Q: What does revPBE give for SiO2 (I41/amd) (remark: doubtful: it includes the strain energy of another functional's geometry)?
A: The ΔE relative to the rutile structure is 49.31 meV atom⁻¹.

Task: estimate the TPSS result for rutile SnO2 (P42/mnm) (started as Pnnm).
Answer: ΔE relative to the rutile structure 0.000 meV atom⁻¹

Q: What does PET-OMAD-S (machine-learned potential) give for fluorite-type GeO2?
A: The ΔE relative to the rutile structure is 657.9 meV atom⁻¹.